First-principles data

* LaIr (P63/mmc), (10-10) surface, 11.5 Å film: r²SCAN vacuum work function 2.03 eV
* TiAl5 (Cmmm), (100) surface, 7.9 Å film: GGA-PBEsol vacuum work function 4.40 eV
* Be2Re, film, in (10-10) orientation,, approx. thickness 11 Å, Zn instead of the outermost Be: HSE vacuum work function 4.47 eV
* tetragonal Ti2NiZn5 (100) surface (I4/mmm), 5.7 Å thick layer: HSE vacuum work function 4.19 eV
* monoclinic CaAuGa (001) surface (C2/m), 10.7 Å thick layer: HSE vacuum work function 2.96 eV
* CoCu2 (P-6m2), (11-20) surface, 7.4 Å film: r²SCAN+rVV10 vacuum work function 4.52 eV
* HfTi4C5 (I4/m), (110) surface, 9.8 Å film: GGA-PBEsol vacuum work function 4.24 eV
* monoclinic Co2Ge3 (010) surface (C2/c), 9.9 Å thick layer: HSE vacuum work function 4.62 eV
* orthorhombic Ir2RhAl8 (001) surface (Immm), 5.7 Å thick layer: r²SCAN vacuum work function 4.69 eV
* tetragonal SrCa2Ga2 (101) surface (P4/mbm), 7.7 Å thick layer: GGA-PBEsol vacuum work function 2.90 eV
* tetragonal HfZrTi2As2 (100) surface (I4mm), 5.6 Å thick layer: HSE vacuum work function 3.72 eV
* hexagonal Sc2TiB6 (10-10) surface (P6/mmm), 9.3 Å thick layer: HSE (remark: doubtful) vacuum work function 3.71 eV
* tetragonal TaPd (110) surface (P4/nmm), 9.3 Å thick layer: GGA-PBEsol vacuum work function 4.65 eV
* monoclinic Nb4W3Mo4 (110) surface (C2/m), 4.4 Å thick layer: GGA-PBEsol vacuum work function 4.30 eV
* hexagonal TaZn3 (10-11) surface (P6_3/mmc), 9.4 Å thick layer: BEEF-vdW vacuum work function 4.51 eV
* tetragonal FeRhPd (110) surface (P4/nmm), 5.7 Å thick layer: HSE12 (remark: doubtful) vacuum work function 4.57 eV